Computed values

| crystal | space group | case | method | remark | result |
|---|---|---|---|---|---|
| Ti₂AlN | P6₃/mmc, hexagonal | Mn diffusion via vacancies, on the Al sublattice, in a pair with one Al vacancy | RPBE on r2SCAN geometries | - | magnetic moment of Mn (at the transition state) 3.38 μB |
| the aqueous cleavage of the Ti-O bond of Ti(OH)3-OSi(OH)3 (a cluster model of a silicate of Ti) by HF2⁻ | - | 3 further explicit waters, etchant at 1 mol/L, a path on which the metal first binds the new group | LC-ωPBE-D3(BJ)/SMD//B3LYP-D4 | this method missed its lab check; includes the metal's uptake of water; the metal may hold too few waters; forms with a further bridge, which can be much lower, were left out | Gibbs energy of the third intermediate relative to the separated reactants (with the bond whole and a new group other than water on the metal, 25 °C) -34.7 kJ/mol; Gibbs energy of the fourth transition state relative to the separated reactants (Ti-O breaks, 25 °C) -28.7 kJ/mol |